Computed values

Q: What does HSE06 give for wolframite-type scandium tantalate ((010) biaxial strain, ε = +0.75%)?
A: The longest distance from Sc to its first shell of neighbours is 2.169 Å and the strain normal to the (010) plane is -0.712 %.

Q: What does r2SCAN give for the scandium indium aluminum nitride ScIn2AlN4 in Amm2, orthorhombic (under 12 GPa pressure)?
A: The longest distance from Sc to its first shell of neighbours is 2.064 Å and the change in volume is -6.577 %.

Q: What does r2SCAN give for YScO3 (yttrium scandate) in Imma, orthorhombic (under 10 GPa pressure)?
A: The longest distance from Sc to its first shell of neighbours is 2.104 Å and the change in volume is -5.327 %.

Q: What does r2SCAN give for Sr4YSc7O16 in Pm (at 8 GPa)?
A: The longest distance from Sc to its first shell of neighbours is 2.166 Å and the change in volume is -4.707 %.